DFT results

When Cs3Au2Br (cesium gold bromide) (space group P4/mmm) is calculated with r²SCAN, the hole conductivity effective mass (directional harmonic mean) is 0.420 m0.
When Sr2MgBiP (space group Cmc21) is calculated with r²SCAN, the hole conductivity effective mass (directional harmonic mean) is 0.333 m0, the Hill-averaged shear modulus G_H is 24.46 GPa, the modulus of elasticity (Hill average) is 60.57 GPa, the mixing enthalpy with respect to Cmc21 Sr2MgBi2 and Cmc21 Sr2MgP2 is 13.15 meV atom⁻¹, the Poisson's ratio (Voigt–Reuss–Hill average) is 0.238 and the v_L (polycrystal) is 3.906 km/s.
When K2LiGaP2 (potassium lithium gallium phosphide) (space group Ibam) is calculated with PBEsol (remark: doubtful), the hole conductivity effective mass (directional harmonic mean) is 0.816 m0.
We ran GAM on Tl2Pb2Se3 (space group C2/m) and found that its hole conductivity effective mass (directional harmonic mean) is 0.210 m0.